[r2SCAN+SOC] Ca4Pt3 in R-3m, (10-11) surface, 4.1 Å film: E_vac − E_F = 2.22 eV
[PBEsol] Au1 Sr4 Zn3 in Pmm2, neutral Xe interstitial, 32-atom cell: electronic DOS in a window of about ±0.4 eV centered on the Fermi energy = 0.766 states/eV per atom
[LDA] Ba2 Pd1 Pt1 (010) in P21/m, 6.9 Å film: valence band maximum below the vacuum level = 2.25 eV
[MS-B86bl] Au4 In5 Sn3 in I-42m: electronic DOS in a window of about ±0.4 eV centered on the Fermi energy = 0.341 states/eV per atom
[r2SCAN] Ag1 Ga9 Y2 in P4/mmm, neutral Ga vacancy (site 2 of 4), 24-atom cell: electronic DOS in a window of about ±0.4 eV centered on the Fermi energy = 0.350 states/eV per atom
[SG4] Cu1 Ge2 La1 Ni1 (100) in I-4m2, 8.3 Å film: E_vac − E_F = 3.75 eV
[MACE-MPA-0 (machine-learned potential)] S2 Sc3 Se2 in C2/m: formation energy per atom = -1.84 eV/atom
[SevenNet-l3i5 (machine-learned potential)] Al1 C1 Nb1 Zr1 in P-6m2 (remark: without LO-TO splitting): highest optical phonon frequency at Γ = 536 cm⁻¹
[rVV10] S2 Zr1 in P63mc, Se on the S site (site 1 of 2), 1 in 16: ΔE_sub = 0.61 eV
[LDA] N7 Ti3 Zr4 in P-1, Fe on the Ti site (site 2 of 2), 1 in 6 (remark: doubtful: it includes the strain energy of another functional's geometry): ΔE_sub = 4.09 eV
[r2SCAN] CeRuAsO in P4/nmm, (101) surface, 7.2 Å film (remark: doubtful: the cell isn't fully relaxed): electronic DOS in a window of about ±0.2 eV centered on the Fermi energy = 0.861 states/eV per atom, spin polarization around the Fermi energy = -7.26 %, maximum local spin moment = 0.774 μB
[HSE06] As1 P1 Sr2 Zn1 in Cmc21: computed VBM–CBM gap = 1.23 eV
[TM] Hg1 S2 Sn1 (11-20) in P-3m1, 5.4 Å film: valence band maximum below the vacuum level = 5.38 eV
[r2SCAN+SOC] In1 La2 Pd3 Si4 in P-4m2, Ag on the Pd site (5-fold site), 1 in 12 (remark: doubtful: it includes the strain energy of another functional's geometry): ΔE_sub = 1.82 eV
[PBEsol+DMFT] Pt1 Ru3 in P63/mmc: largest long-lived d-shell local moment in the paramagnetic state = 0.146 μB, maximum equal-time d-shell moment = 1.590 μB
[PBEsol] Ga4P3As in R3m, neutral Ga vacancy (site 5 of 8), 48-atom cell, from the pure elements (remark: doubtful): defect formation energy = 4.27 eV
[PET-MAD-S 1.6 (machine-learned potential)] ordered RuGe0.5Si0.5 (001) in P21, 4.8 Å film: surface energy = 2.27 J/m^2
[PBEsol] Cu1 Sn2 in Fm-3m: bulk elastic modulus = 76 GPa
[HSE06] Al1 Pt2 Sc3 (100) in Immm, 7.1 Å film (remark: doubtful: it includes the strain energy of another functional's geometry): surface energy = 1.43 J/m^2
[r2SCAN] SrAu2In in P63/mmc, neutral In-on-Au antisite, 32-atom cell: electronic DOS in a window of about ±0.4 eV centered on the Fermi energy = 0.435 states/eV per atom
[PBEsol] Au2 Mg1 Y1 in P4/mmm: C44 = 38.54 GPa, Poisson's ratio from the Hill-averaged bulk and shear moduli = 0.336, v_L (polycrystal) = 3.549 km/s, shear sound speed (polycrystalline) = 1.764 km/s, elastic-constant Debye temperature T_D = 217.4 K
[optB88-vdW] Al3 Co1 Ni1 Rh1 (11-20) in P3m1, 4.1 Å film: net spin moment = 0.00 μB per atom
[PBEsol] Co2 Sc7 Se2 (010) in Imm2, 20.7 Å film: E_vac − E_F = 3.84 eV
[BEEF-vdW] Ni1 Pd1 Pt6 in P4/mmm, neutral Pt vacancy (next to 4 Ni and 8 Pt), 32-atom cell: electronic DOS in a window of about ±0.4 eV centered on the Fermi energy = 1.368 states/eV per atom, spin polarization around the Fermi energy = -19.55 %, net spin magnetic moment per cell = 7.737 μB, maximum local spin moment = 0.867 μB
[r2SCAN] AuCu3-type YSn3 (111), 5.4 Å film: E_vac − E_F = 3.83 eV
[PBEsol+DMFT] Ca2 Cu1 O3 in Immm: largest long-lived d-shell local moment in the paramagnetic state = 0.750 μB, maximum equal-time d-shell moment = 0.905 μB
[MACE-MPA-0 (machine-learned potential)] Co6 Nb1 Ta6 in R-3m (remark: without LO-TO splitting): highest optical phonon frequency at Γ = 280 cm⁻¹
[PBEsol] Au1 Nb2 Pt9 in P4/mmm, neutral Pt antisite on the Nb site, 24-atom cell: electronic DOS in a window of about ±0.4 eV centered on the Fermi energy = 0.856 states/eV per atom
[r2SCAN+D3(BJ)-ATM] YSc4CuS8 in R3m, neutral Sc vacancy (6-fold site), 28-atom cell, from the pure elements: defect formation energy = 8.56 eV
[PBEsol+DMFT] Cr1 Mo2 N4 Ru1 in P3m1, neutral Ru vacancy, 32-atom cell: largest long-lived d-shell local moment in the paramagnetic state = 0.362 μB, maximum equal-time d-shell moment = 1.961 μB
[rev-vdW-DF2] Ge6 Sn1 Te8 in R-3, nanosheet, 2 layers: valence band maximum below the vacuum level = 5.22 eV
[HSE06] C1 Cs6 P5 Pt3 in P1, far pair: computed max. energy gap near E_F = 0.856 eV, computed energy gap between occupied and unoccupied states = 0.856 eV, pair binding energy (negative = bound) = -0.028 eV